Within HSE06, CuAl3 (space group C2/m) is found to have a formation energy from the elements of -0.05 eV atom⁻¹.

Within r2SCAN+rVV10, BaSr$_{2}$NiO$_{4}$ (space group C2/c) is found to have a formation energy from the elements of -2.47 eV atom⁻¹.

CuGa3Sb2Se2 (space group P-4m2) was studied in PBEsol, where its formation energy from the elements equals -0.24 eV atom⁻¹.

Within MACE-MPA-0 (machine-learned potential), ZrTaNb$_{2}$ (space group Fm-3m) is found to have a formation energy from the elements of 0.08 eV atom⁻¹.

Ag$_{2}$CuSbS$_{4}$ (space group I-42m) was studied in PBEsol, where its formation energy from the elements equals -0.14 eV atom⁻¹.

B$_{6}$Ge (space group R-3m) was studied in PBEsol, where its formation energy from the elements equals 0.07 eV atom⁻¹.

Within r2SCAN, ZrRu$_{2}$Zn (space group P4/mmm) is found to have a formation energy from the elements of -0.34 eV atom⁻¹.

Within r2SCAN, NbMoCo$_{6}$ (space group P4/mmm) is found to have a formation energy from the elements of 0.08 eV atom⁻¹.

LaNiGe$_{2}$ (space group R-3m) was studied in r2SCAN, where its formation energy from the elements equals -0.72 eV atom⁻¹.

Within LDA, CaLa2Zn (space group P4mm) (remark: doubtful: it includes the strain energy of another functional's geometry) is found to have a formation energy from the elements of -0.07 eV atom⁻¹.

Within r2SCAN+rVV10, Ge5Si3C6 (space group Cm) (remark: doubtful: it includes the strain energy of another functional's geometry) is found to have a formation energy from the elements of 0.44 eV atom⁻¹.

Na$_{3}$VH$_{6}$ (space group R-3) was studied in PBEsol, where its formation energy from the elements equals -0.08 eV atom⁻¹.

BaCO$_{3}$ (space group Imm2) was studied in SevenNet-0 (machine-learned potential), where its formation energy from the elements equals -2.29 eV atom⁻¹. In experiments on BaCO3 (Pnma), the formation enthalpy is -1220 kJ/mol (298 K).

Within AM05, Cs$_{2}$PdBr$_{3}$Cl (space group Amm2) is found to have a formation energy from the elements of -1.47 eV atom⁻¹.

Si$_{3}$Se$_{4}$ (space group Pbam) was studied in optB88-vdW (remark: doubtful: it includes the strain energy of another functional's geometry), where its formation energy from the elements equals -0.05 eV atom⁻¹.

Within LDA, Ca$_{6}$Te$_{2}$S$_{3}$Se (space group C2) (remark: doubtful: it includes the strain energy of another functional's geometry) is found to have a formation energy from the elements of -2.02 eV atom⁻¹.

Within PBEsol, Sn4BN3 (space group Pm-3m) is found to have a formation energy from the elements of 0.44 eV atom⁻¹.

Within LDA, CsAgOsO4 (space group I-4) (remark: doubtful: it includes the strain energy of another functional's geometry) is found to have a formation energy from the elements of -1.04 eV atom⁻¹.

SnSi4 (space group C2/m) was studied in PBEsol, where its formation energy from the elements equals 0.08 eV atom⁻¹.

Ba3SrZn2P2Sb2 (space group Pm) was studied in PET-OMat-S (machine-learned potential), where its formation energy from the elements equals -0.88 eV atom⁻¹.

Within r2SCAN, Mg$_{3}$CdZn$_{2}$O$_{6}$ (space group P3m1) is found to have a formation energy from the elements of -2.19 eV atom⁻¹.

Ti$_{2}$MoRu (space group Fm-3m) was studied in PET-OMat-S (machine-learned potential), where its formation energy from the elements equals -0.38 eV atom⁻¹.

Yb$_{3}$LuCo$_{8}$ (space group P-4m2) was studied in HSE06 (remark: doubtful: it includes the strain energy of another functional's geometry), where its formation energy from the elements equals 0.11 eV atom⁻¹.

NbTiGe (space group I4/mmm) was studied in MS-PBEl, where its formation energy from the elements equals -0.56 eV atom⁻¹.